Crystal & Space group & Case & Theory & Remark & Result & observed \\
\hline
GaTaO$_4$(010) surface & Pna2$_1$ & slab thickness = 9.3 Å & r2SCAN & - & E$_{surf}$ 1.80 J m-2 & - \\
6H-SiC & P6$_3$mc & - & r2SCAN & - & lattice parameter along the a axis 3.078 Å; cell length c 15.11 Å & a = 3.073, c = 15.08 Å (α, hexagonal) \\
PdTe & - & thin film exposing the (11-20) face, approximately 10 Å thick, with Pt on the outermost Pd sites & HSE06 & - & calculated energy gap 0.00 eV & - \\
Y6S3Te5Se & Cm & - & MACE-MPA-0+D3(BJ) (machine-learned potential) & - & E$_f$ -1.64 eV/atom & - \\
CuCrSnSe$_4$ & Imma & - & LDA & doubtful: it includes the strain energy of another functional's geometry & E$_f$ -0.32 eV/atom & - \\
Tl$_2$ReCl$_6$ & Fm-3m & substitutional Zn on the Tl site, 1 out of 8 & DD-RSH-CAM & not the ground state & net μ$_{spin}$ per cell 5 Bohr magnetons; largest atomic spin magnetic moment 0.933 Bohr magnetons & - \\
Y$_3$NbRu$_4$(110) surface & P4/mmm & slab thickness = 4.6 Å & HSE06 & - & WF 2.87 eV & - \\
CoNi$_5$(110) surface & P4/mmm & slab thickness = 6.9 Å & HSE12 & doubtful: the run may have ended in a false, metastable or unconverged electronic or spin state & WF 4.07 eV & - \\
Ra$_2$VNbO$_6$ & Fm-3m & neutral Ra vacancy, cell size N$_{atoms}$ = 30 & r²SCAN-L & not the ground state & mean density of states in a window of roughly ±0.4 eV centred on E$_F$ 0.233 states/eV per atom; spin polarisation of the electronic states near the Fermi level 96.92 %; net μ$_{spin}$ per cell 4 Bohr magnetons; largest atomic spin magnetic moment 1.352 Bohr magnetons & - \\
Au$_2$Ag$_3$(001) surface & C2/m & slab thickness = 4.5 Å & HSE06 & - & WF 4.36 eV & - \\
V$_3$W$_2$Mo$_3$ & Immm & - & r²SCAN+SOC & doubtful: it includes the strain energy of another functional's geometry & E$_f$ -0.11 eV/atom & - \\
ordered In$_{0.875}$Ga$_{0.125}$Se & P3m1 & neutral Se vacancy (site 8 of 8), pure-element reservoirs, 48-atom supercell & SevenNet-l3i5+D3(BJ) (machine-learned potential) & - & E$_{form}$ 2.01 eV & - \\
CaNiCN & P4/nmm & (100) surface, 6.8 Å film & TM & doubtful: the average over energy may be far from the value at the Fermi level itself, and can even change the other way & mean density of states in a window of roughly ±0.2 eV centred on E$_F$ 0.438 states/eV per atom & - \\
GaAlTeS & P3m1 & substitutional Sb on the Te site, 1 out of 9 & HSE06+D3(BJ) & doubtful: the k-mesh, or the interpolation on it, may be too coarse & calculated maximum bandgap in the neighbourhood of the Fermi energy 0.749 eV; net μ$_{spin}$ per cell 1 Bohr magnetons; largest atomic spin magnetic moment 0.220 Bohr magnetons & - \\
Ti$_4$SiC$_2$S & P-6m2 & - & PET-OMAD-S (machine-learned potential) & - & C44 159.6 GPa; ν (Hill average) 0.213; polycrystalline P-wave velocity 8.495 km s⁻¹; transverse elastic wave velocity in the polycrystal 5.130 km s⁻¹; Debye temperature from elastic constants 730.4 K & - \\
Ba$_6$Pd$_2$Zn & - & thin film exposing the (11-20) face, ~8 Å thick, indexed on the ordered crystal's axes, outermost Ba replaced by La & PBEsol & - & mean NN distance 2.849 Å; thickness d from the bottommost to the topmost atom 4.643 Å; nearest-neighbour separation between a substitutional atom and the host film 2.558 Å & - \\
MoCoNi$_2$Si$_5$(100) surface & Imm2 & slab thickness = 7.6 Å & MS1 & - & mean density of states in a window of roughly ±0.2 eV centred on E$_F$ 0.416 states/eV per atom & - \\
CdHgS2 & P3m1 & (11-20) surface, 10.4 Å film & HSE12s & - & calculated energy gap 2.14 eV & - \\
CaNi$_3$Si$_2$ & P6/mmm & substitutional Ge on the Si site, 1 out of 12 & r2SCAN & - & mean density of states in a window of roughly ±0.4 eV centred on E$_F$ 0.535 states/eV per atom & - \\
MgTiN$_2$(11-20) surface & R-3m & slab thickness = 13.5 Å & HISS & - & calculated energy gap 2.14 eV & - \\
rock-salt GaTe & - & substitutional Sn on the Ga site, 1 out of 27 & r²SCAN+SOC & doubtful: it includes the strain energy of another functional's geometry & substitution energy E$_{sub}$ 0.27 eV & - \\
PbTe$_3$ & P4/nmm & - & optPBE-vdW & - & E$_f$ -0.14 eV/atom & - \\
In$_3$Sn(111) surface & Pm-3m & slab thickness = 5.4 Å & HSE06 & doubtful: it includes the strain energy of another functional's geometry & E$_{surf}$ 0.35 J m-2 & - \\
Na$_2$TiO$_3$ & - & thin film exposing the (001) face, approximately 8 Å thick, with K on the outermost Na sites & HSE06 & - & calculated energy gap 4.36 eV & - \\
Hg$_2$Zn$_3$SeTe$_4$ & Cm & substitutional S on the Te site (site 3 of 4), 1 out of 12 & PBEsol & - & substitution energy E$_{sub}$ -0.26 eV & - \\
MgZrRhCu & F-43m & Hf substituting for Zr, 1 in 8 & PBEsol & - & substitution energy E$_{sub}$ -0.08 eV & - \\
TaRuPtPd & Pmmm & - & HISS & - & mean density of states in a window of roughly ±0.4 eV centred on E$_F$ 0.432 states/eV per atom & - \\
Hf1 S3 Se1 Ta1 & Pm & two-dimensional (2D) nanosheet, 2-layer slab & r²SCAN+D3(BJ) & - & energy of cleavage 0.43 J m-2 & - \\
L12 TaCo$_3$ & - & substitutional Nb on the Co site, 1 out of 24 & PBEsol & - & mean density of states in a window of roughly ±0.4 eV centred on E$_F$ 1.052 states/eV per atom & - \\
CrMnFeNi$_5$ & Immm & - & SOGGA & doubtful & E$_f$ -0.04 eV/atom & - \\
MgY$_2$SiO$_6$ & R-3 & neutral Si vacancy, cell size N$_{atoms}$ = 40 & HSE06 & - & calculated maximum bandgap in the neighbourhood of the Fermi energy 4.777 eV; calculated HOMO-LUMO gap 0.000 eV; net μ$_{spin}$ per cell 4 Bohr magnetons; largest atomic spin magnetic moment 0.575 Bohr magnetons & - \\
ScHf$_4$N$_4$ & I4/m & - & optPBE-vdW & - & mean density of states in a window of roughly ±0.4 eV centred on E$_F$ 0.352 states/eV per atom & - \\